DFT results

hydroxyl-covered monoclinic HfO2(-111) with OH densities of 2.3 nm⁻² (terminal) and 2.3 nm⁻² (bridging), surface O atom (bonded to Hf, and to Ta of the adsorbate; accepting an H bond from O; level with the adsorbate-free surface's top heavy atom) beside the adsorbed product of the step O-H* + Ta(NtBu)(NEt2)3 → O-Ta(NtBu)(NEt2)2* + HNEt2, adsorbed at an areal density of 0.76/nm² / r2SCAN ΔSCF on r2SCAN+rVV10 geometries (remark: its lab check passed, but had no case like this; the product may have lower forms) / binding energy Eb of the oxygen 1s level with respect to the vacuum level of the surface without adsorbates (calibrated to one measured line) 535.30 eV / O 1s binding energy shift relative to the substrate peak 0.10 eV / initial-state term of ΔEB(O 1s) relative to the substrate line 0.21 eV / core-hole screening contribution to the O 1s BE shift relative to the substrate signal -0.11 eV